Calculated properties

[B2GP-PLYP-D3(BJ)//ωB97X-D3(BJ)] gas-phase dissociation Mo(MeCp)(CO)(NO) → Mo(MeCp)(NO) + CO (remark: not checked against measurements; the double hybrid and the other functionals disagree; a ground state's spin is unsure; spin-contaminated): bond cleavage energy at 0 K = 3.20 eV
[HSE06] GaP, substitutional W impurity at the Ga site (W_Ga), net spin 1 μB at charge 0 and 0 μB at charge -1 (remark: such energies were too low in their lab check): vertical luminescence energy for conduction-band electron capture, initial defect charge 0 = 0.63 eV, vertical absorption energy for exciting an electron from the defect at charge -1 to the conduction band = 0.80 eV, vertical optical emission energy, defect to valence band, charge -1 before capture = 1.46 eV, vertical optical ionization energy, hole to the valence band, initial charge state 0 = 1.62 eV
[optB88-vdW//rev-vdW-DF2] the reaction HCl* → Cl* + H* on Si-terminated CoSi2(111) precovered with 16.1 Si per nm², 1.12 nm² cell (remark: the same calculation in rev-vdW-DF2 missed its lab check on clean surfaces' barriers): activation energy from the adsorbed reactant = 0.28 eV, reverse activation barrier from the separately adsorbed products = 1.80 eV, transition-state energy relative to the gas-phase reactant = 0.05 eV, ΔE_a,app (covered − clean), with gas-phase reference states = 0.04 eV
[CCSD(T) with measured sublimation enthalpies] reaction MoO2F2(g) + 3 SiH4(g) → Mo(s) + SiF2(g) + 2 SiH3OH(g) + 2 H2(g): enthalpy change of the reaction at 298 K = -3.39 eV
[r2SCAN] Ru (space group P63/mmc), P on Ru's site at the top of the slip by 1/3[1-100] on (0001): Bader charge of P at the site nearest the fault plane = -0.38 e, d_min(P–X) at the site nearest the fault plane, X = any neighboring atom = 2.545 Å, phosphorus Bader net charge away from the fault (bulk-like site) = -0.37 e, P nearest-neighbour distance far from the fault plane = 2.619 Å, relaxation volume far from the fault = -1.4 Å3
[CCSD(T)//PBE0-D3(BJ)] the gas-phase reaction CCl2 → CCl + Cl: BDE_298 = 316.7 kJ/mol
[r2SCAN] Sb-doped Si3Ge (P-4m2, 2.08% of Si sites substituted, 7.5×10²⁰ cm⁻³), ordered alloy, periodic array of neutral dopants, site beside 2 Si and 2 Ge, at the undoped r2SCAN lattice, site symmetry mm2, no spin-orbit coupling (remark: the same calculation in HSE06 missed its lab check; another form is close in energy, and other methods may prefer it): electron optical mass (pristine host, rigid-band model, same carrier concentration) = 0.444 m₀, unscreened Drude plasma frequency of the pure host with equivalent rigid-band electron doping = 1.53 eV
[r²SCAN+rVV10] amorphous SiO2 with 4.1 OH per nm², Si atom (in Cl2Si; bonded to 2 Cl, and to 2 O of the surface) of the adsorbed product of the step O-H* + O-SiCl3* → (O)2SiCl2* + HCl (earlier: SiCl4 binds at O-H and loses Cl as HCl), coverage 0.69 per nm² (remark: one small patch, and a learned potential made the glass; the surface is metastable, as it has a lower form; the product may have lower forms): Si-Cl bond distance = 2.02 Å, d_min(Si_ads–O_surf) = 1.62 Å, longest Si–O(surf) bond length = 1.64 Å, height h above the top non-H atom of the adsorbate-free slab = 0.5 Å
[r²SCAN-D4//ωB97X-D3(BJ)] the gas-phase dissociative ionization e⁻ + WO(NH2)2 → WO(NH2) + NH2⁺ + 2 e⁻ (remark: not checked against measurements): thermochemical threshold at 0 K = 15.51 eV
[r²SCAN+rVV10] 4-layer stack of BN in Ab Bc Cb Ba stacking, sites lettered from the bottom, anions in capitals: lattice constant set equal to that of the freestanding monolayer = 2.498 Å
[r²SCAN+rVV10] polar orthorhombic (Pca21) Hf0.5Zr0.5O2 with Y on 3.12% of the cation sites and H on 1.56% of the anion sites, stress-free, one quasi-random Zr16Hf15YO63H cell (remark: not checked against measurements): a-axis lattice constant = 5.255 Å, lattice constant b = 5.047 Å, lattice constant c = 5.074 Å
[HSE06 on r²SCAN geometries] amorphous InGaZnO_x (In/Ga/Zn molar ratio 4/2/3), O atom (neighbours Ga at 1.89 Å (which has 4 O), Ga at 2.11 Å (5 O), In at 2.16 Å (5 O), Zn at 2.17 Å (4 O); 1.68 Å from the defect) at an O vacancy (charge +2; the missing O was bonded to 1 In, 1 Ga and 1 Zn; nearest metals Zn at 2.0 Å, Ga at 2.5 Å, In at 2.5 Å, Zn at 3.2 Å and Ga at 3.6 Å) (remark: such values missed their lab check; a learned potential made the glass): ¹⁷O NMR quadrupolar coupling parameter C_Q = 2.91 MHz, quadrupole asymmetry parameter η = 0.51
[r²SCAN+rVV10] wurtzite ZnO with Mg on 66.7% of the cation sites, (0001) film at -3% biaxial strain, one quasi-random Mg32Zn16O48 cell: cell volume per cation = 22.77 Å3, c/a lattice parameter ratio = 1.667, average internal structural parameter u = 0.3725, σ_∥ (mean in-plane stress, tensile positive) = -6.7 GPa
[r2SCAN] amorphous In-Ga oxide (In:Ga = 3:1), O atom (bonded to 3 In; 2.71 Å from the defect) at an O vacancy holding two H (charge 0; as two H on metals; the missing O was bonded to 1 In and 2 Ga; nearest metals Ga at 1.9 Å, Ga at 2.0 Å, In at 2.3 Å, In at 3.2 Å and Ga at 3.2 Å) (remark: such values missed their lab check; a learned potential made the glass): ¹⁷O NMR quadrupolar coupling parameter C_Q = 5.72 MHz, quadrupole asymmetry parameter η = 0.65
[r²SCAN+rVV10] hydroxylated monoclinic HfO2(001), with 7.6 bridging OH per nm², band of the symmetric Si-C stretch of CH3 bonded to Si (one mode per cell) at the reacting site after the step O-H* + SiMe3(NMe2) → O-SiMe3* + HNMe2, 1.1 nm² cell (remark: not checked against measurements; the product may have lower forms): absolute IR intensity A per cell (E-field perpendicular to the surface) = 0.0 km/mol
[BEEF-vdW on rev-vdW-DF2 geometries] bare Cu2O(111) surface, ordered monolayer of the alcohol C10H5F17O (R-OH → RO* + H*, R = 1H,1H,2H,2H-perfluorodecyl, H* on a surface anion) (remark: this kind of calculation missed its lab check; a non-stoichiometric surface may be more stable; at one density or more, protons moved, so the layer isn't quite the equation's product; at one density or more, includes a rearrangement of the surface; at one density or more, the reference surface relaxed to a lower form): most stable coverage by energy per molecule (among 1.61, 2.15 and 3.23) = 3.23 molecules/nm²
[transition-state theory on HSE06-D3(BJ)//r²SCAN+rVV10 with a ωB97M-V cluster correction] (110)-oriented Si with an otherwise H-saturated surface, reaction SiH2Br2(g) → SiH2Br* + Br* (dissociative adsorption) at two bonded surface atoms (bare Si and bare Si), 1.25 nm² cell (remark: r2SCAN+rVV10 missed its lab check on barriers): log_10 r for barrier crossing from the gas phase (r in s⁻¹ per unoccupied site, p = 1 Torr, T = 400 °C) = 4.2, log_10 r for barrier crossing from the gas phase (r in s⁻¹ per unoccupied site, p = 1 Torr, T = 600 °C) = 3.4, log_10 r for barrier crossing from the gas phase (r in s⁻¹ per unoccupied site, p = 1 Torr, T = 800 °C) = 3.0, log_10 r for barrier crossing from the gas phase (r in s⁻¹ per unoccupied site, p = 1 Torr, T = 1000 °C) = 2.7, log10(k_f/s⁻¹) at 400 °C starting from the adsorbed pre-reaction complex = 11.8, log10(k_f/s⁻¹) at 600 °C starting from the adsorbed pre-reaction complex = 11.9
[r2SCAN] MoC (space group P-6m2, No. 187), Cu diffusion via vacancies, on Mo's site, paired with a vacancy of Mo: Q_B(Cu, TS) from Bader charge analysis = 0.54 e, transition-state copper magnetic moment = 0.0 μ_B, saddle-point relaxation volume = -0.4 Å3, shortest Cu–C separation in the transition-state geometry = 2.25 Å, shortest Cu–Mo separation in the transition-state geometry = 2.78 Å
[ωB97M-V/SMD//B3LYP-D4] aqueous cleavage of the B-O bond of [B(OH)3-OH]⁻ by H2O2 (keeping its O-O bond), 3 further explicit waters, etchant at 1 mol/L, dissociative path (remark: this method missed its lab check): gas-phase electronic contribution to the activation free energy at 25 °C = -147.7 kJ/mol, continuum solvation component of the Gibbs free energy barrier at 25 °C = 139.9 kJ/mol, ΔZPVE term in ΔG‡ (25 °C) = 5.6 kJ/mol, thermal enthalpy component of the free energy barrier at 25 °C = -2.0 kJ/mol, ΔG‡ − ΔH‡ at 25 °C (entropic term, −TΔS‡) = 52.7 kJ/mol
[PBE0-D3(BJ)//ωB97X-D3(BJ)] gas-phase ion-pair formation e⁻ + GeMe2Cl → GeMe2⁺ + Cl⁻ + e⁻ (remark: not checked against measurements): thermochemical threshold at 0 K = 7.47 eV
[harmonic transition-state theory on RPBE//rev-vdW-DF2] step in which adsorbed Al(C2H5)3 and adsorbed RhCl3 react to give adsorbed Al(C2H5)3Cl and adsorbed RhCl2 on Al/Rh-terminated RhAl(110) (remark: only an estimate, as no saddle converged): log10 of the forward rate constant in s⁻¹ at 200 °C, per site at unit coverages = 3.2, log10 of the forward rate constant in s⁻¹ at 300 °C, per site at unit coverages = 4.6, log10 of the forward rate constant in s⁻¹ at 400 °C, per site at unit coverages = 5.5, log10 of the site-normalized backward rate constant in s⁻¹ at unit coverages, 300 °C = -2.1
[r²SCAN+rVV10] In3AlAs4 (space group P-43m, No. 215), F in an interstitial position (F_i), an ordered alloy: net atomic charge of F from Bader analysis, defect charge state +1 = -0.87 e, net atomic charge of F from Bader analysis, defect charge state -1 = -0.94 e
[HSE06 on r²SCAN+rVV10 geometries] polar orthorhombic Hf0.5Zr0.5O2 with Ce substituting for 6.25% of the cations, clamped to the polar phase's (111) plane at +3% biaxial strain, in its own lowest orientation, one quasi-random Hf15Zr15Ce2O64 cell (remark: not checked against measurements): energy of the highest filled state with respect to the polar Pca2_1 film's, with the anions as the alignment reference = 0.00 eV, ΔE_CBM vs polar Pca21 film (anion alignment) = 0.00 eV
[HSE06] alpha-Al2O3, Ni in an interstitial position (Ni_i), in its lowest form at each charge (remark: the supercell may bias an open shell's anisotropy; not checked against measurements): CTL (+1/0) referenced to the valence band edge, cell volume changed hydrostatically by -1.5% = 6.257 eV, CTL (+1/0) referenced to the valence band edge, cell volume changed hydrostatically by +1.5% = 6.185 eV, CTL (+1/0) referenced to the valence band edge, -2% in-plane biaxial strain on (001) = 6.270 eV, CTL (+1/0) referenced to the valence band edge, +2% in-plane biaxial strain on (001) = 5.889 eV, (+1/0) charge transition level above the VBM at -1% strain under uniaxial stress along [100], most favorable defect orientation = 6.236 eV, (+1/0) charge transition level above the VBM at +1% strain under uniaxial stress along [100], most favorable defect orientation = 6.182 eV
[HSE06] interstitial H near the interfaces of the Hf0.5Zr0.5O2/SiO2 stack on Si(001), 4.8 Å into the amorphous Hf0.5Zr0.5O2 from interface 2, the first interface of SiO2 with Hf0.5Zr0.5O2, bonded to 1 O at charge +1, bonded to 1 Hf + 2 Zr at charge -1 (remark: one site in one model; one charge is only metastable; the H stays a proton, with its electrons on the stack's own atoms; this method missed its lab check): E(0/-1) − E_V, with E_V of Si = -0.75 eV, CTL (0/-1) depth below the Si CBM = 1.87 eV, Fermi level above the amorphous SiO2 VBM at which charge states 0 and -1 have equal formation energy = 2.76 eV, E_CBM(a-SiO2) − ε(0/-1) = 4.71 eV, Fermi level above the amorphous Hf0.5Zr0.5O2 VBM at which charge states 0 and -1 have equal formation energy = 2.46 eV, E_CBM(a-Hf0.5Zr0.5O2) − ε(0/-1) = 2.85 eV
[HSE06 on r²SCAN geometries] amorphous InGaZnO4 with a low mass density of 4.75 g cm⁻³, Zn atom (bonded to 5 O at 1.90 to 2.37 Å), defect-free, quenched sample 2 (remark: such values missed their lab check; a learned potential made the glass): ⁶⁷Zn NMR quadrupolar coupling parameter C_Q = 16.3 MHz
[r²SCAN-D4//ωB97X-D3(BJ)] gaseous Rh(OMe), name: methoxorhodium (remark: not checked against measurements): vertical ionization energy = 7.70 eV, adiabatic ionization energy (rearranged cation) = 7.13 eV, vertical electron affinity EA_v = 1.04 eV
[transition-state theory on optB88-vdW//r²SCAN+rVV10] bare TiN(100) surface, reaction CoCp(CO)2 → Co(CO)2* + C5H5* (CoCp(CO)2 = dicarbonyl(cyclopentadienyl)cobalt), 1.16 nm² cell, gas at 10 Pa (remark: r2SCAN+rVV10 missed its lab check on sticking probabilities; a higher saddle may lie on the way; a lower path may exist; the adsorbed molecule has a nearly broken bond; the saddle may be that of another motion): Arrhenius activation energy of the reaction from the adsorbed state at 250 °C = 1.09 eV, log k (base 10, k in s⁻¹) for the surface reaction from the adsorbed state at 250 °C = 2.0, log₁₀ of the forward reaction rate per surface site (s⁻¹) at 250 °C, back reaction ignored = 1.9
[r²SCAN+rVV10] bare wurtzite ZnO(10-10) surface, N atom (in C9H24HfN3; bonded to 2 C and Hf, and to Zn of the surface; one of 2 alike) of the adsorbed product of the step Hf(NEtMe)4 → Hf(NEtMe)3* + NEtMe*, coverage 0.75 per nm² (remark: the product may have lower forms): N-C bond distance = 1.48 Å, N-Hf bond distance = 2.28 Å, distance from adsorbate N to the bonded surface Zn atom = 2.04 Å, height h above the top non-H atom of the adsorbate-free slab = 1.8 Å
[LC-ωPBE-D3(BJ)/SMD//B3LYP-D4] reaction of NH3 with Ge(OH)3–OSiH3 (model compound for oxidized SiGe) that cleaves the Ge–O linkage in aqueous solution, 3 further explicit waters, etchant at 1 mol/L, associative path (remark: this method missed its lab check): Gibbs free energy of the third intermediate (adduct) relative to the separated reactants at 25 °C = 55.9 kJ/mol, relative free energy of the product complex (PC) at 25 °C, with the sum of the isolated reactants set to zero = 21.3 kJ/mol
[r2SCAN] amorphous InGaZnO_x (In/Ga/Zn molar ratio 1/3/6), O atom (bonded to 1 Ga and 3 Zn; 3.76 Å from the defect) at interstitial H (charge +1; as a hydroxyl; nearest metals Ga at 2.4 Å, Zn at 2.6 Å, Zn at 2.7 Å, Zn at 2.8 Å and Ga at 3.2 Å) (remark: such values missed their lab check; a learned potential made the glass; the sign means little, as η is near 1): ¹⁷O NMR quadrupolar coupling parameter C_Q = -3.19 MHz, quadrupole asymmetry parameter η = 1
[r²SCAN on r²SCAN+rVV10 geometries] amorphous SiCN:H with a hydrogen content of 21 at.% (simulation cell Si46N32C26H28), reaction Si-H + H2O → Si-OH + H2 of one molecule with one Si-H bond, at one 1.46 Å bond picked as typical, with the attacked Si bonded to 1 H and 3 N, and the leaving H to 1 Si (remark: not checked against measurements; the glass is a bond-switching model; other bonds change too; this glass's gap and easiest reactions may be those of defects): pre-reactive complex energy relative to the separated reactants (free molecule and empty glass) = -0.18 eV